Computed values

rhombohedral CdHfN2 [#166], -1.6% (0001) biaxial strain by DFT (PBEsol) (remark: without LO-TO splitting) -> highest phonon wavenumber at q = 0 (without LO–TO splitting) 615 1/cm